Ba2CrWO6 (I4/mmm); r2SCAN+U; ρ: 7.30 g/cm^3
ordered Hf0.5Zr0.5O (P-6); r2SCAN meta-GGA; rigidity modulus: 132 GPa; Young modulus: 329 GPa